Crystal  Symmetry  Theory  Heat of formation [eV atom⁻¹]
Ta2Ir2GaAs  I-42d, #122  hybrid DFT (HSE06)  -0.78
Ra4ThHg5  P4/mmm, #123  DFT (r2SCAN)  -0.42
FeTiTe  F-43m  r2SCAN+rVV10  -0.44
CuHgAlTe3  P222_1, #17  hybrid DFT (HSE06)  -0.42
half-Heusler TiNiGe  -  DFT (PBEsol)  -0.74
Ba2CaAgHf3TaO12  P1  DFT (r2SCAN)  -3.28
TlPb  P6_3/mmc, #194  DFT-LDA  0.00
Li2PdC2  P-3m1, #164  hybrid DFT (HSE06)  -0.13
MgHf3N4  Pm-3m, #221  DFT (r2SCAN)  -1.85
CuAl4  P4/nmm, #129  DFT (r2SCAN)  -0.11
Y6C2O2N  C2/m  DFT (r2SCAN)  -1.78
LiMgIn3As4  P-4m2, #115  r2SCAN+rVV10  -0.49